First-principles data

isolated Mg⁰–Sb⁰ atom pair, lowest electronic state found, classical scattering, repulsive part of the potential, Mg projectile on a stationary Sb target, lab-frame energy
functional: scalar-relativistic r2SCAN
remark: not checked against measurements; the basis may hold a barely bound electron too tightly
nuclear stopping cross section per target atom at a projectile energy of 3599 eV: 536 eV Å²

isolated Mg⁰–Br⁰ atom pair, lowest electronic state found, classical scattering, repulsive part of the potential, Br projectile on a stationary Mg target, lab-frame energy
functional: scalar-relativistic r2SCAN
remark: not checked against measurements; the basis may hold a barely bound electron too tightly
nuclear stopping cross section per target atom at a projectile energy of 1286 eV: 863 eV Å²
nuclear stopping cross section per target atom at a projectile energy of 4288 eV: 1430 eV Å²
nuclear stopping cross section per target atom at a projectile energy of 12863 eV: 1950 eV Å²

isolated Au⁰–Tl⁰ atom pair, lowest electronic state found, classical scattering, repulsive part of the potential, Tl projectile on a stationary Au target, lab-frame energy
functional: scalar-relativistic r2SCAN
remark: not checked against measurements
nuclear stopping cross section per target atom at a projectile energy of 204 eV: 630 eV Å²
nuclear stopping cross section per target atom at a projectile energy of 611 eV: 1260 eV Å²
nuclear stopping cross section per target atom at a projectile energy of 2038 eV: 2460 eV Å²
nuclear stopping cross section per target atom at a projectile energy of 6113 eV: 4260 eV Å²

isolated V⁰–Au⁰ atom pair, lowest electronic state found, classical scattering, repulsive part of the potential, V projectile on a stationary Au target, lab-frame energy
functional: scalar-relativistic r2SCAN
remark: not checked against measurements
nuclear stopping cross section per target atom at a projectile energy of 126 eV: 178 eV Å²
nuclear stopping cross section per target atom at a projectile energy of 378 eV: 342 eV Å²
nuclear stopping cross section per target atom at a projectile energy of 1259 eV: 648 eV Å²
nuclear stopping cross section per target atom at a projectile energy of 3776 eV: 1060 eV Å²

isolated F⁰–Sn⁰ atom pair, lowest electronic state found, classical scattering, repulsive part of the potential, Sn projectile on a stationary F target, lab-frame energy
functional: scalar-relativistic r2SCAN
remark: not checked against measurements
nuclear stopping cross section per target atom at a projectile energy of 725 eV: 557 eV Å²
nuclear stopping cross section per target atom at a projectile energy of 2175 eV: 992 eV Å²
nuclear stopping cross section per target atom at a projectile energy of 7248 eV: 1630 eV Å²
nuclear stopping cross section per target atom at a projectile energy of 21745 eV: 2270 eV Å²

isolated B⁰–Rh⁰ atom pair, lowest electronic state found, classical scattering, repulsive part of the potential, B projectile on a stationary Rh target, lab-frame energy
functional: scalar-relativistic r2SCAN
remark: not checked against measurements
nuclear stopping cross section per target atom at a projectile energy of 111 eV: 42.8 eV Å²
nuclear stopping cross section per target atom at a projectile energy of 332 eV: 76.5 eV Å²
nuclear stopping cross section per target atom at a projectile energy of 1105 eV: 118 eV Å²
nuclear stopping cross section per target atom at a projectile energy of 3315 eV: 153 eV Å²

isolated Si⁰–Lu⁰ atom pair, lowest electronic state found, classical scattering, repulsive part of the potential, Lu projectile on a stationary Si target, lab-frame energy
functional: scalar-relativistic r2SCAN
remark: not checked against measurements
nuclear stopping cross section per target atom at a projectile energy of 723 eV: 674 eV Å²
nuclear stopping cross section per target atom at a projectile energy of 2169 eV: 1230 eV Å²
nuclear stopping cross section per target atom at a projectile energy of 7230 eV: 2100 eV Å²
nuclear stopping cross section per target atom at a projectile energy of 21690 eV: 3200 eV Å²

isolated Al⁰–Ni⁰ atom pair, lowest electronic state found, classical scattering, repulsive part of the potential, Al projectile on a stationary Ni target, lab-frame energy
functional: scalar-relativistic r2SCAN
remark: not checked against measurements
nuclear stopping cross section per target atom at a projectile energy of 146 eV: 176 eV Å²
nuclear stopping cross section per target atom at a projectile energy of 438 eV: 321 eV Å²
nuclear stopping cross section per target atom at a projectile energy of 1460 eV: 519 eV Å²
nuclear stopping cross section per target atom at a projectile energy of 4379 eV: 717 eV Å²

isolated S⁰–Ru⁰ atom pair, lowest electronic state found, classical scattering, repulsive part of the potential, S projectile on a stationary Ru target, lab-frame energy
functional: scalar-relativistic r2SCAN
remark: not checked against measurements
nuclear stopping cross section per target atom at a projectile energy of 132 eV: 176 eV Å²
nuclear stopping cross section per target atom at a projectile energy of 395 eV: 335 eV Å²
nuclear stopping cross section per target atom at a projectile energy of 1317 eV: 579 eV Å²
nuclear stopping cross section per target atom at a projectile energy of 3952 eV: 840 eV Å²

isolated B⁰–Si⁰ atom pair, lowest electronic state found, classical scattering, repulsive part of the potential, Si projectile on a stationary B target, lab-frame energy
functional: scalar-relativistic r2SCAN
remark: not checked against measurements
nuclear stopping cross section per target atom at a projectile energy of 360 eV: 248 eV Å²
nuclear stopping cross section per target atom at a projectile energy of 1079 eV: 361 eV Å²
nuclear stopping cross section per target atom at a projectile energy of 3598 eV: 483 eV Å²
nuclear stopping cross section per target atom at a projectile energy of 10794 eV: 492 eV Å²

isolated Zr⁰–La⁰ atom pair, lowest electronic state found, classical scattering, repulsive part of the potential, La projectile on a stationary Zr target, lab-frame energy
functional: scalar-relativistic r2SCAN
remark: not checked against measurements
nuclear stopping cross section per target atom at a projectile energy of 252 eV: 665 eV Å²
nuclear stopping cross section per target atom at a projectile energy of 757 eV: 1270 eV Å²
nuclear stopping cross section per target atom at a projectile energy of 2523 eV: 2320 eV Å²
nuclear stopping cross section per target atom at a projectile energy of 7568 eV: 3750 eV Å²

isolated Cr⁰–Ge⁰ atom pair, lowest electronic state found, classical scattering, repulsive part of the potential, Cr projectile on a stationary Ge target, lab-frame energy
functional: scalar-relativistic r2SCAN
remark: not checked against measurements
nuclear stopping cross section per target atom at a projectile energy of 172 eV: 306 eV Å²
nuclear stopping cross section per target atom at a projectile energy of 515 eV: 559 eV Å²
nuclear stopping cross section per target atom at a projectile energy of 1716 eV: 947 eV Å²
nuclear stopping cross section per target atom at a projectile energy of 5148 eV: 1450 eV Å²

isolated O⁰–I⁰ atom pair, lowest electronic state found, classical scattering, repulsive part of the potential, O projectile on a stationary I target, lab-frame energy
functional: scalar-relativistic r2SCAN
remark: not checked against measurements
nuclear stopping cross section per target atom at a projectile energy of 113 eV: 71.1 eV Å²
nuclear stopping cross section per target atom at a projectile energy of 338 eV: 128 eV Å²
nuclear stopping cross section per target atom at a projectile energy of 1126 eV: 206 eV Å²
nuclear stopping cross section per target atom at a projectile energy of 3378 eV: 282 eV Å²

an isolated pair of neutral B and Pb atoms, lowest electronic state found, classical scattering by the repulsive part of the potential, Pb striking B at rest, by laboratory energy
functional: scalar-relativistic r2SCAN
remark: not checked against measurements
nuclear stopping cross section per target atom at a projectile energy of 2017 eV: 548 eV Å²
nuclear stopping cross section per target atom at a projectile energy of 6050 eV: 945 eV Å²
nuclear stopping cross section per target atom at a projectile energy of 20167 eV: 1520 eV Å²
nuclear stopping cross section per target atom at a projectile energy of 60502 eV: 2050 eV Å²

isolated Al⁰–Ga⁰ atom pair, lowest electronic state found, classical scattering, repulsive part of the potential, Al projectile on a stationary Ga target, lab-frame energy
functional: scalar-relativistic r2SCAN
remark: not checked against measurements
nuclear stopping cross section per target atom at a projectile energy of 139 eV: 169 eV Å²
nuclear stopping cross section per target atom at a projectile energy of 416 eV: 298 eV Å²
nuclear stopping cross section per target atom at a projectile energy of 1387 eV: 493 eV Å²
nuclear stopping cross section per target atom at a projectile energy of 4161 eV: 681 eV Å²

isolated Co⁰–Cd⁰ atom pair, lowest electronic state found, classical scattering, repulsive part of the potential, Co projectile on a stationary Cd target, lab-frame energy
functional: scalar-relativistic r2SCAN
remark: not checked against measurements
nuclear stopping cross section per target atom at a projectile energy of 152 eV: 295 eV Å²
nuclear stopping cross section per target atom at a projectile energy of 457 eV: 546 eV Å²
nuclear stopping cross section per target atom at a projectile energy of 1524 eV: 981 eV Å²
nuclear stopping cross section per target atom at a projectile energy of 4573 eV: 1600 eV Å²

isolated Rb⁰–Mo⁰ atom pair, lowest electronic state found, classical scattering, repulsive part of the potential, Mo projectile on a stationary Rb target, lab-frame energy
functional: scalar-relativistic r2SCAN
remark: not checked against measurements
nuclear stopping cross section per target atom at a projectile energy of 212 eV: 518 eV Å²
nuclear stopping cross section per target atom at a projectile energy of 637 eV: 975 eV Å²
nuclear stopping cross section per target atom at a projectile energy of 2123 eV: 1740 eV Å²
nuclear stopping cross section per target atom at a projectile energy of 6368 eV: 2710 eV Å²

isolated Mg⁰–Mo⁰ atom pair, lowest electronic state found, classical scattering, repulsive part of the potential, Mo projectile on a stationary Mg target, lab-frame energy
functional: scalar-relativistic r2SCAN
remark: not checked against measurements
nuclear stopping cross section per target atom at a projectile energy of 495 eV: 588 eV Å²
nuclear stopping cross section per target atom at a projectile energy of 1484 eV: 995 eV Å²
nuclear stopping cross section per target atom at a projectile energy of 4948 eV: 1600 eV Å²
nuclear stopping cross section per target atom at a projectile energy of 14843 eV: 2270 eV Å²

an isolated pair of neutral Y and La atoms, lowest electronic state found, classical scattering by the repulsive part of the potential, La striking Y at rest, by laboratory energy
functional: scalar-relativistic r2SCAN
remark: not checked against measurements
nuclear stopping cross section per target atom at a projectile energy of 256 eV: 691 eV Å²
nuclear stopping cross section per target atom at a projectile energy of 769 eV: 1300 eV Å²
nuclear stopping cross section per target atom at a projectile energy of 2562 eV: 2330 eV Å²
nuclear stopping cross section per target atom at a projectile energy of 7687 eV: 3750 eV Å²

isolated Br⁰–Pb⁰ atom pair, lowest electronic state found, classical scattering, repulsive part of the potential, Br projectile on a stationary Pb target, lab-frame energy
functional: scalar-relativistic r2SCAN
remark: not checked against measurements
nuclear stopping cross section per target atom at a projectile energy of 139 eV: 299 eV Å²
nuclear stopping cross section per target atom at a projectile energy of 416 eV: 573 eV Å²
nuclear stopping cross section per target atom at a projectile energy of 1386 eV: 1090 eV Å²
nuclear stopping cross section per target atom at a projectile energy of 4157 eV: 1780 eV Å²

isolated Li⁰–Tl⁰ atom pair, lowest electronic state found, classical scattering, repulsive part of the potential, Tl projectile on a stationary Li target, lab-frame energy
functional: scalar-relativistic r2SCAN
remark: not checked against measurements
nuclear stopping cross section per target atom at a projectile energy of 3045 eV: 465 eV Å²
nuclear stopping cross section per target atom at a projectile energy of 9135 eV: 739 eV Å²
nuclear stopping cross section per target atom at a projectile energy of 30450 eV: 1090 eV Å²
nuclear stopping cross section per target atom at a projectile energy of 91349 eV: 1380 eV Å²

isolated Kr⁰–Re⁰ atom pair, lowest electronic state found, classical scattering, repulsive part of the potential, Re projectile on a stationary Kr target, lab-frame energy
functional: scalar-relativistic r2SCAN
remark: not checked against measurements
nuclear stopping cross section per target atom at a projectile energy of 322 eV: 696 eV Å²
nuclear stopping cross section per target atom at a projectile energy of 967 eV: 1340 eV Å²
nuclear stopping cross section per target atom at a projectile energy of 3222 eV: 2500 eV Å²
nuclear stopping cross section per target atom at a projectile energy of 9666 eV: 4160 eV Å²

an isolated pair of neutral Ni and Xe atoms, lowest electronic state found, classical scattering by the repulsive part of the potential, Xe striking Ni at rest, by laboratory energy
functional: scalar-relativistic r2SCAN
remark: not checked against measurements
nuclear stopping cross section per target atom at a projectile energy of 324 eV: 594 eV Å²
nuclear stopping cross section per target atom at a projectile energy of 971 eV: 1150 eV Å²
nuclear stopping cross section per target atom at a projectile energy of 3237 eV: 2160 eV Å²
nuclear stopping cross section per target atom at a projectile energy of 9711 eV: 3420 eV Å²

isolated Al⁰–Kr⁰ atom pair, lowest electronic state found, classical scattering, repulsive part of the potential, Kr projectile on a stationary Al target, lab-frame energy
functional: scalar-relativistic r2SCAN
remark: not checked against measurements
nuclear stopping cross section per target atom at a projectile energy of 411 eV: 574 eV Å²
nuclear stopping cross section per target atom at a projectile energy of 1232 eV: 933 eV Å²
nuclear stopping cross section per target atom at a projectile energy of 4106 eV: 1510 eV Å²
nuclear stopping cross section per target atom at a projectile energy of 12317 eV: 2070 eV Å²

isolated Be⁰–Ne⁰ atom pair, lowest electronic state found, classical scattering, repulsive part of the potential, Be projectile on a stationary Ne target, lab-frame energy
functional: scalar-relativistic r2SCAN
remark: not checked against measurements
nuclear stopping cross section per target atom at a projectile energy of 145 eV: 76.5 eV Å²
nuclear stopping cross section per target atom at a projectile energy of 434 eV: 112 eV Å²
nuclear stopping cross section per target atom at a projectile energy of 1447 eV: 123 eV Å²
nuclear stopping cross section per target atom at a projectile energy of 4340 eV: 116 eV Å²

isolated Ti⁰–As⁰ atom pair, lowest electronic state found, classical scattering, repulsive part of the potential, As projectile on a stationary Ti target, lab-frame energy
functional: scalar-relativistic r2SCAN
remark: not checked against measurements
nuclear stopping cross section per target atom at a projectile energy of 257 eV: 463 eV Å²
nuclear stopping cross section per target atom at a projectile energy of 770 eV: 841 eV Å²
nuclear stopping cross section per target atom at a projectile energy of 2565 eV: 1400 eV Å²
nuclear stopping cross section per target atom at a projectile energy of 7696 eV: 2110 eV Å²

isolated Sc⁰–Kr⁰ atom pair, lowest electronic state found, classical scattering, repulsive part of the potential, Sc projectile on a stationary Kr target, lab-frame energy
functional: scalar-relativistic r2SCAN
remark: not checked against measurements
nuclear stopping cross section per target atom at a projectile energy of 154 eV: 303 eV Å²
nuclear stopping cross section per target atom at a projectile energy of 461 eV: 527 eV Å²
nuclear stopping cross section per target atom at a projectile energy of 1536 eV: 858 eV Å²
nuclear stopping cross section per target atom at a projectile energy of 4609 eV: 1250 eV Å²

isolated F⁰–K⁰ atom pair, lowest electronic state found, classical scattering, repulsive part of the potential, K projectile on a stationary F target, lab-frame energy
functional: scalar-relativistic r2SCAN
remark: not checked against measurements
nuclear stopping cross section per target atom at a projectile energy of 306 eV: 299 eV Å²
nuclear stopping cross section per target atom at a projectile energy of 917 eV: 516 eV Å²
nuclear stopping cross section per target atom at a projectile energy of 3058 eV: 799 eV Å²
nuclear stopping cross section per target atom at a projectile energy of 9174 eV: 955 eV Å²

isolated La⁰–Au⁰ atom pair, lowest electronic state found, classical scattering, repulsive part of the potential, Au projectile on a stationary La target, lab-frame energy
functional: scalar-relativistic r2SCAN
remark: not checked against measurements
nuclear stopping cross section per target atom at a projectile energy of 242 eV: 664 eV Å²
nuclear stopping cross section per target atom at a projectile energy of 725 eV: 1340 eV Å²
nuclear stopping cross section per target atom at a projectile energy of 2418 eV: 2680 eV Å²
nuclear stopping cross section per target atom at a projectile energy of 7254 eV: 4540 eV Å²

an isolated pair of neutral Ne and Cu atoms, lowest electronic state found, classical scattering by the repulsive part of the potential, Cu striking Ne at rest, by laboratory energy
functional: scalar-relativistic r2SCAN
remark: not checked against measurements
nuclear stopping cross section per target atom at a projectile energy of 415 eV: 390 eV Å²
nuclear stopping cross section per target atom at a projectile energy of 1245 eV: 671 eV Å²
nuclear stopping cross section per target atom at a projectile energy of 4149 eV: 1060 eV Å²
nuclear stopping cross section per target atom at a projectile energy of 12447 eV: 1470 eV Å²

an isolated pair of neutral Si and Ta atoms, lowest electronic state found, classical scattering by the repulsive part of the potential, Ta striking Si at rest, by laboratory energy
functional: scalar-relativistic r2SCAN
remark: not checked against measurements
nuclear stopping cross section per target atom at a projectile energy of 744 eV: 677 eV Å²
nuclear stopping cross section per target atom at a projectile energy of 2233 eV: 1250 eV Å²
nuclear stopping cross section per target atom at a projectile energy of 7443 eV: 2140 eV Å²
nuclear stopping cross section per target atom at a projectile energy of 22329 eV: 3280 eV Å²

isolated Ne⁰–Nb⁰ atom pair, lowest electronic state found, classical scattering, repulsive part of the potential, Ne projectile on a stationary Nb target, lab-frame energy
functional: scalar-relativistic r2SCAN
remark: not checked against measurements
nuclear stopping cross section per target atom at a projectile energy of 122 eV: 111 eV Å²
nuclear stopping cross section per target atom at a projectile energy of 365 eV: 189 eV Å²
nuclear stopping cross section per target atom at a projectile energy of 1217 eV: 321 eV Å²
nuclear stopping cross section per target atom at a projectile energy of 3652 eV: 442 eV Å²